At the r²SCAN with a full core hole level, an O atom (neighbours Zn at 1.83 Å (which has 3 O), Ga at 1.85 Å (4 O), Ga at 2.15 Å (5 O)) in low-density amorphous InGaZnO4 (4.75 g/cm³) (quenched sample no. 8, free of defects, convolved with a 1 eV broadening function, energies calibrated on the observed peak of ZnO) (remark: not checked against measurements; a learned potential made the glass) shows a peak cross-section of the O K-edge absorption (1st of 4 peaks) of 1.04 Mb, a peak cross-section of the O K-edge absorption (2nd of 4 peaks) of 0.68 Mb, a peak cross-section of the O K-edge absorption (3rd of 4 peaks) of 0.72 Mb and a peak cross-section of the O K-edge absorption (4th of 4 peaks) of 0.48 Mb.